Simulation summary

PBEsol gives the (0 1 0) face of orthorhombic Pb₃SeSn₂Te₄ (Imm2, orthorhombic) (12.6-Å-thick slab) an electron affinity (EA) of 3.68 eV. HISS predicts that a 2D slab of S₇Se₃W₅ (remark: doubtful) has an electron affinity (EA) of 3.50 eV. HSEsol predicts that the (110) surface of NaAuC2 (P4/mmm) (13.1 Å film) has an electron affinity (EA) of 3.95 eV. rVV10 gives a (010)-oriented slab of FTl (slab thickness of about 9 Å) an electron affinity (EA) of 2.93 eV. r2SCAN predicts that the (100) surface of PbSn4S5 (I4) (18.3 Å film) has an electron affinity (EA) of 3.34 eV. HSE06 predicts that the (1 1 0) face of tetragonal Cl₂FRb (P4/mmm, tetragonal) (14.0-Å-thick slab) has an electron affinity (EA) of 3.05 eV. r2SCAN predicts that the (1 0 1) face of tetragonal H₂Ra₂Te (I4/mmm, tetragonal) (4.2-Å-thick slab) has an electron affinity (EA) of 0.89 eV. HSE06 predicts that the (0 1 0) face of orthorhombic F₄NiSr (Cmc2₁, orthorhombic) (14.3-Å-thick slab) (remark: not the ground state) has an electron affinity (EA) of 2.14 eV. HSE06 gives the (112̄0) face of rhombohedral Hg₂MgTe₅Zn₂ (R3m, rhombohedral) (4.5-Å-thick slab) an electron affinity (EA) of 3.18 eV. r²SCAN+rVV10 gives the (112̄0) face of rhombohedral Bi₂Cs₅Cu (R3̄m, rhombohedral) (16.1-Å-thick slab) an electron affinity (EA) of 1.83 eV. r²SCAN+rVV10 predicts that the (112̄0) face of trigonal AsCaMg₂Sb (P3m1, trigonal) (9.0-Å-thick slab) has an electron affinity (EA) of 3.02 eV. LDA predicts that the (112̄0) face of trigonal H₆IrLiRb₂ (P3̄m1, trigonal) (11.8-Å-thick slab) has an electron affinity (EA) of 1.53 eV. HSE06 predicts that the (11-20) surface of InAlNSb (P3m1) (3.9 Å film) (remark: doubtful: this k-mesh is coarse for a metal) has an electron affinity (EA) of 3.26 eV. r²SCAN+D3(BJ) predicts that the (1 0 0) face of orthorhombic C₃GeSi₄ (Pmn2₁, orthorhombic) (8.0-Å-thick slab) has an electron affinity (EA) of 4.53 eV. optB88-vdW gives a sheet of Pt4S3Se5 (Cm) (2 layers) (remark: doubtful) an electron affinity (EA) of 4.35 eV. HSE06 gives the (0 0 1) face of tetragonal As₂Cd (P4₁2₁2, tetragonal) (15.4-Å-thick slab) an electron affinity (EA) of 3.14 eV.